Calculated properties

anatase TiO<sub>2</sub>, ε<sub>biax</sub> = -3% in the (001) plane; DFT (PBEsol); a-axis lattice constant: 3.660 Å; lattice parameter c: 10.05 Å; ρ: 3.940 g/cc; nearest-neighbor distance averaged over all atoms: 1.895 Å; shortest Ti–X distance (X in the first shell): 1.895 Å; maximum distance from Ti to its first-shell neighbors: 2.023 Å [observed: unstrained TiO2 (anatase, I41/amd): a = 3.785, c = 9.514 Å, density = 3.9 g/cm³ (theoretical density)]